Simulation summary

* FeNiO2 (C2/m), +2% biaxial strain in the (100) plane: revPBE net magnetic moment μ 0.00 Bohr magnetons per atom
* Ta5V2C6Si (R3m), (0001) plane strained biaxially by +3%, remaining dimensions unchanged: PET-OMat-S (machine-learned potential) strain energy E_s 36.11 meV per atom, average in-plane stress (tensile positive) 15.70 GPa
* ordered Sn0.5Si0.5O2 (P2_1), uniaxially strained by -1.5% along [001]: MACE-MPA-0 (machine-learned potential) strain energy E_s 0.498 meV per atom, uniaxial stress (+ tensile, − compressive) -0.552 GPa
* Ga2Al2AsN3 (Fmm2): r2SCAN+D3(BJ) calculated smallest direct gap 1.212 eV